Computed values

| Formula | Space group | Case | Functional | Remark | Result |
|---|---|---|---|---|---|
| gas-phase protolysis Ir(MeCp)(chd) + HBr → Ir(chd)Br + MeCpH | - | MeCpH: 1-methylcyclopentadiene, chd: 1,3-cyclohexadiene | transition-state theory with Eckart tunneling on ωB97M-V//ωB97X-D3(BJ) | this method missed its lab check on rates | log10 of the rate constant in cm³ molecule⁻¹ s⁻¹ (100 °C, high-pressure limit) -27.5; log10 of the rate constant in cm³ molecule⁻¹ s⁻¹ (200 °C, high-pressure limit) -24.6; log10 of the rate constant in cm³ molecule⁻¹ s⁻¹ (300 °C, high-pressure limit) -22.7; log10 of the rate constant in cm³ molecule⁻¹ s⁻¹ (400 °C, high-pressure limit) -21.4 |
| IM2 (aqueous Si–O cleavage by HF2⁻, SiF3-OSiH3 cluster model of SiO2) | - | 6 further explicit waters, etchant at 1 mol/L, associative path; at this point: adduct | ωB97M-V/SMD//B3LYP-D4 | - | Si-O Wiberg bond order (bond to the leaving group) 0.50; intrinsic atomic orbital charge on the central Si 1.98 e; intrinsic atomic orbital charge on the leaving O -0.99 e |
| gaseous PdCpH⁺ | - | doublet, rearranged, cation of: (cyclopentadienyl)hydridopalladium | ωB97X-D3(BJ) | - | shortest Pd-C distance 2.219 Å |
| TaN | P-6m2 | Re on Ta's site | RPBE on r2SCAN geometries | not checked against measurements | solution energy (against bulk Re and bulk Ta) 3.23 eV |
| amorphous InGaZnO4 with 6.9 OH per nm² | - | band of the bend of OH bonded to Ga and In (the highest in wavenumber of 4 such; one mode per cell) at the reacting site after the step O-H* + O-WF5* → (O)2WF4* + HF (earlier: WF6 binds at O-H and loses F as HF), 1.2 nm² cell | PBEsol | not checked against measurements; one small patch, and a learned potential made the glass; the product may have lower forms; rough, from few k-points | infrared intensity (per cell, summed over both in-plane directions) 120 km/mol |
| the aqueous half-reaction [SbF4(OH)2]⁻ + 2 H⁺ + 2 e⁻ ⇌ [SbF4(H2O)]⁻ + H2O | - | - | ωB97M-V/SMD//B3LYP-D4 with 12 explicit outer waters | the method's mean absolute error on like measurements is 0.19 V | standard reduction potential vs SHE 0.60 V |
| the reaction Ru(C6H6)(chd)(g) + 8 O3(g) → Ru(s) + 12 CO2(g) + 7 H2(g) | - | chd: 1,3-cyclohexadiene | ωB97M(2) with measured sublimation enthalpies | the same calculation in ωB97M-V missed its lab check | reaction enthalpy at 298 K -65.11 eV |
| Pd(111) surface carrying 11.4 adsorbed oxygen atoms per nm², with no termination before adsorption | - | removal of one surface atom as PdO(g), 0.79 nm² slab cell | r2SCAN+rVV10 | not checked against measurements; a rebuilt layer, which a real surface needn't reach; an upper bound; its electronic state is in doubt; r2SCAN+rVV10's magnetism here may be an artefact | removal energy (at the easiest site found, with any ligands taken from the surface) 4.84 eV |
| cubic In2O3 | - | gallium–vacancy complex (GaIn–VIn), on In bonded to 6 O at 2.19 Å on average and In bonded to 6 O at 2.19 Å on average, magnetization 1 μB per cell at charge -2 and 0 μB per cell at charge -3, not the lowest-energy form at charge -3 | r²SCAN | one charge is never the lowest (negative U); such values missed their lab check | relaxation energy (charge -2, from the geometry of charge -3) 0.56 eV; Huang Rhys factor (charge -2, from the geometry of charge -3) 16; effective phonon energy (charge -2, along the -2/-3 configuration coordinate) 26 meV; relaxation energy (charge -3, from the geometry of charge -2) 1.08 eV; Huang Rhys factor (charge -3, from the geometry of charge -2) 30; effective phonon energy (charge -3, along the -2/-3 configuration coordinate) 32 meV |
| alpha-SnO | P4/nmm, #129 | nitrogen–vacancy complex (NO–VO), charge -1, atom: N with 4 Sn at 2.15 to 2.20 Å and 3 O at 2.77 to 2.78 Å, part of the defect | PBEsol ΔSCF on r2SCAN geometries | such values missed their lab check | core-level N 1s binding-energy shift (relative to N on O's site at charge -1) 0.12 eV |
| carbon substituting for oxygen together with added hydrogen near the amorphous Al2O3/amorphous InGaZnO4 interface | - | 0.1 Å deep in a-InGaZnO4, measured from interface 2 | HISS | one site in one model; shallow levels aren't counted; the passivant doesn't stay bonded at the defect; the defect moves or rebonds away from this site; includes a wider rearrangement of the stack; its depth differs with its charge | stable charge with the Fermi level at the VBM of amorphous InGaZnO4 7 e; stable charge with the Fermi level at the CBM of amorphous InGaZnO4 -1 e |
| alpha-Al2O3 | R-3c | Ta on Al's site, charge -1, spin 3/2, about C3 symmetry, nucleus: Al with 6 O at 1.81 to 1.98 Å, 3.55 Å from the atom with the most spin, mean of 3 alike | HSE06 | the isotropic part lacks core polarization | principal ²⁷Al hyperfine value (smallest in size) 7.45 MHz; principal ²⁷Al hyperfine value (middle in size) 7.57 MHz; principal ²⁷Al hyperfine value (largest in size) 9.23 MHz |
| EtOH adsorbed on Pt(111), with a quarter layer of O in fcc hollows (2×2) | - | coverage 0.94 per nm², intact | r2SCAN+rVV10 | - | net Bader charge on the adsorbate 0.12 e; work function change on adsorption -0.87 eV |
| bare TiN(100) | - | Zr atom (in C9H17N2Zr; bonded to 2 N and 5 C, and to N of the surface) of the adsorbed product of the step ZrCp(NMe2)3 → Zr(C5H5)(NMe2)2* + NMe2*, coverage 0.86 per nm² | r2SCAN ΔSCF on r2SCAN+rVV10 geometries | not checked against measurements; the program warned about the relaxation's electronic state; the product may have lower forms; less sure for a transition metal in a compound | core-level Zr 3d5/2 binding-energy shift (relative to Zr bonded to 3 N and 5 C in gaseous ZrCp(NMe2)3, after adding the adsorbate-free surface's work function) -2.71 eV; initial-state part of the Zr 3d5/2 shift (relative to Zr bonded to 3 N and 5 C in gaseous ZrCp(NMe2)3, after adding the adsorbate-free surface's work function) 0.26 eV; final-state (screening) part of the Zr 3d5/2 shift (relative to Zr bonded to 3 N and 5 C in gaseous ZrCp(NMe2)3, after adding the adsorbate-free surface's work function) -2.97 eV |
| InP | P63mc, #186 | wurtzite, uniaxial tension along [10-10], all other stress components relaxed | PBEsol | - | true tensile stress (at 1% tensile strain) 0.88 GPa; true tensile stress (at 2.5% tensile strain) 2.20 GPa; true tensile stress (at 5% tensile strain) 4.34 GPa; true tensile stress (at 7.5% tensile strain) 6.39 GPa; true tensile stress (at 10% tensile strain) 8.21 GPa; true tensile stress (at 12.5% tensile strain) 9.71 GPa |
| amorphous Ga-Zn-O with Ga:Zn = 5:1 | - | O atom (bonded to 2 Ga and 1 Zn at 1.82 to 2.07 Å), quenched structure 8, no defects | r2SCAN with semicore states | such values missed their lab check; a learned potential made the glass; the sign means little, as η is near 1 | quadrupole coupling C_Q of ¹⁷O 4.41 MHz |
| isolated slab with 2 metal-atom layers built from bulk ferroelectric Pca21 Hf0.5Zr0.5O2 in the (010) orientation | - | [001] polar axis, Hf and Zr on alternating atomic planes, pristine surfaces | one-shot HSE06 on r2SCAN+rVV10 orbitals and geometries | not checked against measurements; it may have no barrier to the lower form; only metastable; the k-mesh can miss a band edge | electron affinity (mean of both faces) 2.83 eV |
| (001)-oriented polar orthorhombic Hf0.5Zr0.5O2 (space group Pca2_1) between short-circuited tantalum-terminated TaN(111) electrodes | - | 8 cation planes thick, ordered alloy, rock-salt TaN strained to fit the film, abrupt single-domain model, polarization counted from cubic fluorite, with 1 O removed for each outermost cation at its top interface, polarized away from the top interface | r2SCAN+rVV10 | not checked against measurements | out-of-plane electric field in the film (negative if it opposes the polarization) 1.8 MV/cm |
| a parallel bilayer of MgBr2 on HfSe2 in AbC BcA stacking | - | sites lettered from the bottom, anions in capitals, strained to a common lattice | HSE06-D3(BJ) on r2SCAN+rVV10 geometries | not checked against measurements | electrostatic potential step (vacuum above minus below) 51.7 mV |
| α-quartz SiO2(0001) after exchange of 1.4 O/nm² for Cl at a Cl:O ratio of 2:1, starting from the bare siloxane termination | - | 1.44 nm² slab cell | r2SCAN+rVV10 | a rebuilt layer, which a real surface needn't reach | mean Bader charge (added Cl bonded to 1 Si) -0.77 e; mean Cl-Si bond length (added Cl bonded to 1 Si) 2.018 Å |
| H interstitial in amorphous In-La-O (In:La = 5:1) | - | in charge state -1, bonded as H–O(In)2(La) with O–In 2.21, 2.27 Å and O–La 3.05 Å, next O 1.92 Å from H | r²SCAN | a learned potential made the glass; this method's wavenumbers just missed their lab check | harmonic O-H stretch wavenumber 3427 cm-1; O-H bond length 0.980 Å; Bader charge of H 0.58 e |
| amorphous In-Ga-O with In:Ga = 1:1 | - | O atom (bonded to 4 In; to 3 In without the defect; 3.10 Å from the defect) at an O vacancy (charge 0; the missing O was bonded to 2 In and 1 Ga; nearest metals Ga at 1.6 Å, In at 2.0 Å, In at 2.3 Å, In at 3.6 Å and In at 3.7 Å) | HSE06 on r2SCAN geometries | such values missed their lab check; a learned potential made the glass | quadrupole coupling C_Q of ¹⁷O 3.69 MHz |
| cubic BAs | F-43m, #216 | interstitial helium atom (He_i), lowest-energy structure on the migration pathway | HSE06 | not checked against measurements | relaxation volume (charge 0) 4.6 Å³ |
| Si(100)-(2×1), with one H on each dimer atom | - | one impact of a neutral 5 eV H atom, incident along the normal, on a line that passes 1.92 Å from Si 1.2 Å below the top and 0.14 Å from Si 2.5 Å below the top, slab at 0 K, depths below the host's highest atom, negative above it | r2SCAN molecular dynamics | one trajectory, not a mean | kinetic energy of the slab (at 0.3 fs) 0.00 eV; kinetic energy of the slab (at 2.3 fs) 0.00 eV; kinetic energy of the slab (at 4.3 fs) 0.00 eV; kinetic energy of the slab (at 6.3 fs) 0.00 eV; kinetic energy of the slab (at 8.3 fs) 0.00 eV; kinetic energy of the slab (at 10.3 fs) 0.00 eV |
| a 4-atom Fe cluster on bare wurtzite ZnO(10-10) | - | lowest form found, unreacted with the surface | PBEsol | the same calculation in r2SCAN+rVV10 missed its lab check; rests on an intact structure that is metastable against reacting with the surface; the flat form isn't level | energy to detach one atom as an isolated adatom 1.57 eV; energy to split into adsorbed clusters of 2 and 2 atoms 1.97 eV |
| amorphous In-Zn oxide (In:Zn = 2:1) | - | O atom (bonded to 3 In and 1 Zn at 2.00 to 2.55 Å), defect-free, quenched sample 7 | r2SCAN with semicore states | such values missed their lab check; a learned potential made the glass | quadrupole coupling C_Q of ¹⁷O 2.74 MHz |
| amorphous Ga-Zn-O with Ga:Zn = 1:5 | - | Zn atom (bonded to 4 O; 3.56 Å from the defect) at an O vacancy with one H 2.4 Å away (charge -1; as H on metal; the missing O was bonded to 4 Zn; the metals nearest to the vacant site are Zn at 1.6 Å, Zn at 1.6 Å, Zn at 1.8 Å, Zn at 2.3 Å and Zn at 3.2 Å) | r²SCAN | such values missed their lab check; a learned potential made the glass; the structure isn't a minimum in HSE06; it may ionize in a larger cell; metals trap two of the electrons, and in HSE06 such forms are almost never as stable as charge +1 | quadrupole coupling C_Q of ⁶⁷Zn 27.7 MHz; field-gradient asymmetry η 0.15 |
| gas-phase dissociation TiH(iPr)3⁻ → TiH(iPr)2 + iPr⁻ | - | - | ωB97M-V//ωB97X-D3(BJ) | not checked against measurements | dissociation energy at 0 K 3.54 eV |
| Si2N2O | Cmc21 | B on Si's site next to O on N's site, charge +1, spin 1/2, about C1 symmetry, nucleus: N with 1 B at 1.55 Å and 2 Si at 1.82 to 1.84 Å, with the most spin | r2SCAN on HSE06 geometries | in a test radical the isotropic part was over 25% off the all-electron value | isotropic ¹⁴N hyperfine coupling a 45.6 MHz; axial ¹⁴N hyperfine coupling b (A∥ = a + 2b) 33.4 MHz |
| W | Im-3m | randomly placed S atoms on W sites, 12.0 per 100 lattice sites | PBEsol | not fully relaxed | density of states at the Fermi level 0.53 states/(eV atom) |
| O vacancy in the vicinity of the a-SiO2/a-La2O3 interface | - | 1.2 Å into the amorphous SiO2 from interface 1, total charge 0, reaction: Si-Si + H2 → Si-H + H-Si | RPBE + transition-state theory with a kT/h prefactor | one path at one site in one model; may include a change elsewhere in the stack; not checked against measurements | log10 of the zero-point-corrected forward rate per second (at 125 °C) -15.7; log10 of the zero-point-corrected forward rate per second (at 400 °C) -3.8; log10 of the zero-point-corrected reverse rate per second (at 125 °C) -13.6; log10 of the zero-point-corrected reverse rate per second (at 400 °C) -2.5 |
| CoCl2 adsorbate on the CoSi(100) slab with mixed Co–Si termination and a pre-existing H adlayer of 15.4 atoms/nm² | - | slab cell with a surface area of 1.17 nm² | RPBE//rev-vdW-DF2 | the same calculation in rev-vdW-DF2 missed its lab check on clean surfaces | adsorption energy (negative if bound) -1.50 eV; change in adsorption energy from the clean surface (positive if weaker) 1.11 eV |